At the HSE level, AgPtAsS2 (Cmc2_1, no. 36) shows a calculated band gap of 0.71 eV.
At the r²SCAN level, YAuSb2 (yttrium gold antimonide) (P4/nmm, no. 129) shows a calculated band gap of 0.00 eV.
According to r2SCAN+rVV10, Ba2GaBiP (barium gallium bismuth phosphide) (P2_1/m, no. 11) has a calculated band gap of 0.00 eV.
According to HSE, FeThCl6 (C2/c) has a calculated band gap of 3.77 eV.
At the HSE level, the Co-Ni-Ir compound Co3Ni3Ir (P6_3/m, no. 176) shows a calculated band gap of 0.00 eV.
According to HSE, C15H11F3N2O2Pd (Cc) has a calculated band gap of 3.26 eV.
At the HSE level, CsRbSr2As2 (cesium rubidium strontium arsenide) (P4mm, no. 99) shows a calculated band gap of 1.50 eV.
At the HSE level, C13H17ClN4O3 (P-1, no. 2) shows a calculated band gap of 3.23 eV.